cubic antiperovskite Ca3GeO, Se on the O site, substituted fraction x = 1/8 by DFT-r2SCAN => substitution energy E_sub 5.2 eV
Sc6AlN7 (scandium aluminum nitride) [#148], P on the N site (next to 6 Sc), substituted fraction x = 1/14 by DFT-PBEsol => substitution energy E_sub 3.8 eV
In6NP4As [#156], Ge on the In site (site 2 of 6), substituted fraction x = 1/18 by DFT (LDA) (remark: doubtful: it includes the strain energy of another functional's geometry) => substitution energy E_sub 0.7 eV
WTi2SiC4 [#156], Mo on the W site, substituted fraction x = 1/4 by MACE-MPA-0 (machine-learned potential) => substitution energy E_sub -0.1 eV